{"formula": "TaWS₄", "case": "two-dimensional (2D) nanosheet", "xc": "PBEsol", "average distance from each atom to its closest neighbor [Å]": 2.415, "separation of the outermost nuclei along the surface normal [Å]": 3.126, "unit-cell parameter a [Å]": 3.231, "lattice parameter b [Å]": 5.611, "average nearest-neighbor distance at the 6-coordinate W site [Å]": 2.412}
{"formula": "RuCoSi₂", "sg": "P4/mmm, No. 123", "case": "+3% biaxial strain in the (001) plane, other dimensions held", "xc": "PBEsol", "average distance from each atom to its closest neighbor [Å]": 2.486, "min. Ru–1NN distance [Å]": 2.556, "maximum distance from Ru to its first-shell neighbors [Å]": 2.962}
{"formula": "Ga6P2AsSb3", "sg": "P3m1", "case": "+1.5% shear strain between [0001] and [11-20]", "xc": "PBEsol", "average distance from each atom to its closest neighbor [Å]": 2.471, "min. Ga–1NN distance [Å]": 2.356, "maximum distance from Ga to its first-shell neighbors [Å]": 2.654}
{"formula": "TaWC", "sg": "P3m1, No. 156", "case": "on the lattice of HfWC", "xc": "PBEsol", "average distance from each atom to its closest neighbor [Å]": 2.161, "average nearest-neighbor distance at the 3-coordinate Ta site [Å]": 2.197}